Simulation summary

Tm$_{3}$Ru$_{2}$Ge$_{3}$ (Cmcm) by DFT-r2SCAN → interband ε2 (3 eV) 13, interband ε2 (5 eV) 8.1